DFT results

crystal; system; theory; remark; result
4H-CSi; sulfur on the carbon site, 4H polytype, charge 0, on the C site with 4 Si at 1.88 to 1.90 Å, atom: C with 4 Si at 1.84 to 1.90 Å, 3.2 Å from the defect; r²SCAN; -; "ground-state Bader charge of C -2.73 e; C Bader charge variation ΔQ with respect to the perfect lattice 0.00 e"
amorphous InGaZnO4; "Zn atom (bonded to 4 O; to 5 O without the defect; 2.53 Å from the defect) at an O vacancy holding one H (charge +1; as H on metal; the missing O was bonded to 1 In, 1 Ga and 1 Zn; nearest metals Ga at 2.0 Å, In at 2.3 Å, Zn at 2.5 Å, Ga at 2.8 Å and Ga at 3.2 Å)"; r²SCAN; "not checked against measurements; a learned potential made the glass; without the cell's charged background, about 0.2 eV higher per unit of positive charge; with the core hole its sign may differ"; "Zn 1s binding energy shift in the initial-state approximation, relative to the Zn mean in the pristine film 0.76 eV; initial-state Zn 1s core-level shift (CLS) from the same atom's binding energy in the pristine structure 0.73 eV"
gas-phase dissociative electron attachment e⁻ + WO(NMe2) → W(NMe2)⁻ + O; -; B2GP-PLYP-D3(BJ)//ωB97X-D3(BJ); not checked against measurements; reaction threshold energy from thermochemistry at 0 K 7.19 eV
free-standing (101) slab of polar orthorhombic (Pca21) ZrO2 with 8 cation layers; polar axis c, with 2 H2O taken up on each face per 37 Å² cell; r²SCAN+rVV10; "not checked against measurements; includes the effect of the field from its faces' net charge; it may have no barrier to the lower form; only metastable"; "slab energy in excess of the bulk crystal and free H2O at 0 K, divided by the total area of both surfaces 0.583 J/m^2; formation energy relative to monoclinic P21/c bulk and gas-phase H2O at 0 K 203.4 meV per cation; E − E_min (E_min: lowest energy found for this film) 107 meV per cation"